| Compound | Symmetry | System | Method | Remark | Result |
|---|---|---|---|---|---|
| Ag2ZnF5 | Cmcm | (001) surface, 10.6 Å film | DFT-LDA | - | density of states within about 0.2 eV of the Fermi level 0.707 states/eV per atom |
| Sc3IrGa5 | P-62m | (10-10) surface, 17.1 Å film | r2SCAN meta-GGA | - | density of states within about 0.2 eV of the Fermi level 0.489 states/eV per atom |
| CoSc₂As | Amm2 | - | DFT-LDA | - | density of states within about 0.2 eV of the Fermi level 0.734 states/eV per atom; mean Fermi velocity 2.037 10⁵ m/s |
| L12 Co₃V | - | - | DFT (PBEsol) | - | density of states within about 0.2 eV of the Fermi level 0.854 states/eV per atom; mean Fermi velocity 2.766 10⁵ m/s |
| CaCuBi | F-43m | - | r2SCAN meta-GGA | - | density of states within about 0.2 eV of the Fermi level 0.044 states/eV per atom |
| (100)-oriented AlTi₄ surface | Imma | 4.4 Å film | r2SCAN+D3(BJ) | - | density of states within about 0.2 eV of the Fermi level 2.011 states/eV per atom |
| Ru₃MoV₂ | P4/mmm | - | DFT (PBEsol) | - | density of states within about 0.2 eV of the Fermi level 1.043 states/eV per atom; shear modulus (Hill average) 94.61 GPa; Young's modulus (Hill average) 255.2 GPa; elastic constant C11 404.2 GPa; elastic constant C12 200.4 GPa; elastic constant C13 236.8 GPa |
| (110)-oriented AlFeMnMo surface | F-43m | 4.1 Å film | rMS-RPBEl | doubtful | density of states within about 0.2 eV of the Fermi level 0.470 states/eV per atom; spin polarisation near the Fermi level -10.10 %; largest spin moment on one atom 3.039 μB |
| (100)-oriented La₂SbTe₃ surface | P4/nmm | 11.1 Å film | DFT (PBEsol) | - | density of states within about 0.2 eV of the Fermi level 0.455 states/eV per atom |
| Pt₇ZrSi₂ | I4/mmm | - | optPBE-vdW | - | density of states within about 0.2 eV of the Fermi level 0.222 states/eV per atom |
| (010)-oriented CuGeSiP₃ surface | Cm | 7.5 Å film | DFT (PBEsol) | - | density of states within about 0.2 eV of the Fermi level 0.249 states/eV per atom |
| Ta₂Te₃ | P2₁/m | freestanding sheet, 1 layer | r2SCAN+D3(BJ)+SOC | doubtful | density of states within about 0.2 eV of the Fermi level 0.238 states/eV per atom |
| (10-11)-oriented GaMg₂ surface | P6₃/mmc | 10.6 Å film | r2SCAN meta-GGA | - | density of states within about 0.2 eV of the Fermi level 0.374 states/eV per atom |
| (100)-oriented AlCa₂F₈ surface | C2/m | 4.4 Å film | DFT (PBEsol) | doubtful: the average over energy may be far from the value at the Fermi level itself, and can even change the other way | density of states within about 0.2 eV of the Fermi level 0.623 states/eV per atom |
| Zr2CoSi2 | C2/m | - | WC | - | density of states within about 0.2 eV of the Fermi level 0.721 states/eV per atom |
| (100)-oriented Y₆CSe₃S₂ surface | C2/m | 9.5 Å film | r2SCAN meta-GGA | - | density of states within about 0.2 eV of the Fermi level 0.409 states/eV per atom |